DFT results

compound & space group & system & theory & m$_{e}$* [m_e] \\
\hline
orthorhombic Pb$_{2}$SeTe & Pmn2$_{1}$ & - & r2SCAN meta-GGA & 0.16 \\
InGa5Al2N8 & I-4m2 & +1% biaxial strain in the (001) plane, other dimensions held & GLLB-SC & 0.20 \\